Q: What does TASK give for a regular Si-Si bond with added 2 H near the interface of SiO2 on relaxed Si0.25Ge0.75(001) (0.7 Å into the Si0.25Ge0.75 from interface 2) (remark: one site in one model; one charge is only metastable; the passivant doesn't stay bonded at the defect; the same calculation in HSE06 missed its lab check)?
A: The thermodynamic charge transition level ε(+2/0) referenced to the Si0.25Ge0.75 valence band maximum is -2.03 eV.